Simulation summary

We ran DFT (r2SCAN) on tetragonal Ag2CdGeO4 [I-4] and found that its number of electrons in occupied 4d states per Ag atom is 9.9, its occupied Ag 4d band centre relative to E_F is -2.44 eV, its number of electrons in occupied 4d states per Cd atom is 9.9, its occupied Cd 4d band centre relative to E_F is -7.77 eV, its number of electrons in occupied 4s states per Ge atom is 0.5 and its occupied Ge 4s band centre relative to E_F is -7.78 eV.
When Pb2As3O6Cl [Pnma] is calculated with r2SCAN+rVV10, the number of electrons in occupied 6s states per Pb atom is 1.9, the barycentre of the filled part of the Pb 6s band referenced to the valence band edge E_v is -5.51 eV, the number of electrons in occupied 6p states per Pb atom is 1.0, the barycentre of the filled part of the Pb 6p band referenced to the valence band edge E_v is -3.08 eV, the number of electrons in occupied 4s states per As atom is 1.4 and the barycentre of the filled part of the As 4s band referenced to the valence band edge E_v is -7.16 eV.
When trigonal BiAlTeO6 [P312] is calculated with DFT (r2SCAN), the number of electrons in occupied 5s states per Te atom is 0.7, the barycentre of the filled part of the Te 5s band referenced to the valence band edge E_v is -10.00 eV, the number of electrons in occupied 5p states per Te atom is 1.3, the barycentre of the filled part of the Te 5p band referenced to the valence band edge E_v is -5.95 eV, the number of electrons in occupied 2p states per O atom is 5.1 and the barycentre of the filled part of the O 2p band referenced to the valence band edge E_v is -3.21 eV.
When orthorhombic intermetallic Ca4Au3In [Pmm2] is calculated with DFT (r2SCAN), the number of electrons in occupied 5d states per Au atom is 9.8, the occupied Au 5d band centre relative to E_F is -4.75 eV, the number of electrons in occupied 5s states per In atom is 1.6, the occupied In 5s band centre relative to E_F is -5.42 eV, the number of electrons in occupied 5p states per In atom is 3.0 and the occupied In 5p band centre relative to E_F is -1.71 eV.